| formula | space group | theory | remark | result |
|---|---|---|---|---|
| ZrSi5C5Sn | P3 | PET-OMat-S (machine-learned potential) | - | isotropic shear modulus μ (Hill approximation) 63.32 GPa; Hill-averaged Young's modulus 167.3 GPa; elastic modulus C11 217.2 GPa; elastic modulus C12 135.4 GPa; elastic modulus C13 81.72 GPa; elastic modulus C33 391.3 GPa |
| SnGe2S3 | P3m1, #156 | PBE | - | isotropic shear modulus μ (Hill approximation) 21.94 GPa; Hill-averaged Young's modulus 54.91 GPa; elastic modulus C11 92.31 GPa; elastic modulus C12 25.50 GPa; elastic modulus C13 24.53 GPa |
| intermetallic Fe2Ni | Fd-3m, #227 | r2SCAN | - | density of states within about 0.2 eV of the Fermi energy 0.725 states/eV per atom; spin polarisation near the Fermi level -18.73 %; largest local magnetic moment (spin contribution) 2.479 μ_B |
| NiBi2SnO6 | Cm | PBE | not the ground state | heat of formation -1.12 eV/atom |